First-principles data

## orthorhombic BaSrCuGeSi2 (space group #69)
r²SCAN results
mean interband ε2 from 800 to 2500 nm: 13

## CuInF6 (space group C2/m)
r2SCAN+rVV10 results
net magnetic moment: 0.00 μB per atom

## trigonal RhPt4Cu7 (space group #164)
r²SCAN results
mean spins with what they induce (Rh): 0.54 μB

## rhombohedral K3La3ZrSe8 (space group #166)
HSE results
computed least direct gap: 2.45 eV
computed band gap with spin-orbit coupling: 2.30 eV
computed least direct gap with spin-orbit coupling: 2.30 eV

## Ag2CuAuF6 (space group P-1)
r2SCAN shifted to the HSE06 gap results
refractive index at 589 nm (at 31° from b): 1.93
refractive index at 589 nm (at 45° from a): 2.23
refractive index at 589 nm (at 43° from c): 2.31

## monoclinic Ge2TeS2 (space group #9)
r2SCAN+rVV10 results
mean Bader basin volume (Ge): 19.6 Å³
mean Bader basin volume (Te): 44.1 Å³
mean Bader basin volume (S): 32.4 Å³

## Ta4NbMo (space group C2/m)
r²SCAN results
resistivity times mean free path along worst axis: 10.9 ×10⁻¹⁶ Ω m²

## RbCu2F4 (space group C2/c)
r2SCAN+U results
net magnetic moment: 0.00 μB per atom

## trigonal ordered Sr0.5Ca0.5AgZn (space group #164)
r²SCAN results
field gradient Vzz (Zn): 6.00 ×10²¹ V/m²
field gradient's asymmetry (Zn): 0.00
quadrupole coupling size (Zn): 17.7 MHz
highest NQR line (Zn): 5.31 MHz

## Sc5HfGa6 (space group Immm)
r²SCAN results
volume: 18.5 Å³ per atom

## monoclinic CuMn2SnCl8 (space group #10)
HSE results
computed band gap: 0.73 eV

## monoclinic SrCoTeO6 (space group #5)
r2SCAN+U results
elastic constant (C44): 42.9 GPa
elastic constant (C55): 44.4 GPa
elastic constant (C66): 66.9 GPa
elastic constant (C15): 18.1 GPa
elastic constant (C25): -19.1 GPa
elastic constant (C35): 0.8 GPa

## rhombohedral MnFe2Sb2(PO4)6 (space group #148)
r2SCAN+U results
elastic constant (C15): 4.1 GPa

## orthorhombic CrGeON (space group #26)
r²SCAN results
field gradient Vzz (Cr): 4.70 ×10²¹ V/m²
field gradient's asymmetry (Cr): 0.03
quadrupole coupling size (Cr): 17.0 MHz
highest NQR line (Cr): 8.52 MHz
field gradient Vzz (Ge): -14.2 ×10²¹ V/m²
field gradient's asymmetry (Ge): 0.04

## orthorhombic PbAl2O5 (space group #63)
r2SCAN shifted to the HSE06 gap results
refractive index at long wavelengths: 1.96
electronic permittivity: 3.82
refractive index at 589 nm: 2.03
birefringence at long wavelengths: 0.212
birefringence at 589 nm: 0.261
Abbe number: 17

## monoclinic Li2ScAsSe4 (space group #10)
r²SCAN results
r2SCAN gap without the coupling: 1.38 eV

## orthorhombic Mg2In3Sn3 (space group #47)
r²SCAN results
electrons per atom (filled shells, In 5s): 1.4
band centre from the Fermi level (filled shells, In 5s): -4.91 eV
electrons per atom (filled shells, In 5p): 2.0
band centre from the Fermi level (filled shells, In 5p): -3.80 eV
electrons per atom (filled shells, Sn 5s): 1.6
band centre from the Fermi level (filled shells, Sn 5s): -6.72 eV

## hexagonal Pd6AuSb (space group #187)
r²SCAN results
volume: 15.9 Å³ per atom

## Ir2Pt (space group Immm)
r²SCAN results
resistivity times mean free path along worst axis: 5.13 ×10⁻¹⁶ Ω m²

## monoclinic Y2W2C3 (space group #12)
r²SCAN results
remark: metallic, and in good metals electrons carry most of the heat
bulk over shear modulus: 1.52
longitudinal sound speed: 5.98 km/s
transverse sound speed: 3.54 km/s
mean sound speed: 3.92 km/s
Debye temperature: 476 K
minimum lattice thermal conductivity: 1.2 W/(m K)

## hexagonal Sc3PtAl3Si2 (space group #189)
r²SCAN results
nearest neighbours (Al–Si): 2.56 Å
nearest neighbours (Pt–Al): 2.59 Å
nearest neighbours (Sc–Pt): 2.78 Å

## triclinic C18H10F8 (space group #2)
r2SCAN+rVV10 results
mean Bader basin volume (C): 9.6 Å³
mean Bader basin volume (H): 6.0 Å³
mean Bader basin volume (F): 15.0 Å³

## monoclinic Sr2PtSn3 (space group #8), 119Sn Mössbauer effect
r²SCAN results
mean isomer shift against CaSnO3 or SnO2: 2.10 mm/s

## monoclinic Li3Al2CrO6 (space group #12)
r2SCAN+U results
energy above hull: 6 meV/atom
density: 3.73 g/cm³

## monoclinic La3Ga2Si2 (space group #12)
r²SCAN results
field gradient Vzz (Ga): -1.67 ×10²¹ V/m²
field gradient's asymmetry (Ga): 0.82
quadrupole coupling size (Ga): 6.91 MHz
highest NQR line (Ga): 3.82 MHz
field gradient Vzz (Si): -3.26 ×10²¹ V/m²
field gradient's asymmetry (Si): 0.76

## monoclinic AuSnP2 (space group #12)
r²SCAN results
bulk modulus: 72 GPa

## monoclinic L-histidine (C6H9N3O2)
r2SCAN+rVV10 results
mean electron effective mass: 4.10 electron masses

## orthorhombic Na3TlAs2 (space group #72)
r2SCAN + SOC results
valence spin splitting: 0.00 meV
valence spin splitting coefficient α: 0.00 eV Å
conduction spin splitting: 0.00 meV
conduction spin splitting coefficient α: 0.00 eV Å

## tetragonal Mg3Au2 (space group #139)
r²SCAN results
states at the Fermi level: 0.27 per eV per atom

## rhombohedral Co4AlGe3 (space group #146)
r²SCAN results
volume: 12.1 Å³ per atom

## orthorhombic RbPbRhF6 (space group #74)
r²SCAN results
nearest neighbours (Rh–F): 1.97 Å
nearest neighbours (Pb–F): 2.40 Å
nearest neighbours (Rb–F): 2.91 Å

## tetragonal TiMnPd6 (space group #123)
r²SCAN results
log moment slope with log volume: 0.20
hydrostatic bulk modulus: 175 GPa